Calculated properties

Compound, Case, Functional, Remark, Energy of the heaped or upright form less the flat-lying form [eV]
Ag_5 cluster adsorbed on a freestanding MoS₂ monolayer with a top-side S vacancy concentration of 1/16, without surface reaction, rev-vdW-DF2, the same calculation in r2SCAN+rVV10 missed its lab check; the flat form isn't level, -0.51